Calculated properties

At the DFT-PBEsol level, Li2FeNi3O8 (R-3m, rhombohedral) (remark: doubtful) shows a V/N of 9 Å^3/atom.
At the GFN1-xTB (tight binding) level, InGa2P3 (Cm) shows a V/N of 23 Å^3/atom.